Computed values

In5GaSe6, sheet, +1.5% biaxial strain in its plane / r2SCAN (remark: doubtful) / ionization energy: 6.11 eV
WMoSe4, sheet, -0.75% uniaxial strain in its plane, at right angles to a shortest lattice vector / PBE / ionization energy: 5.19 eV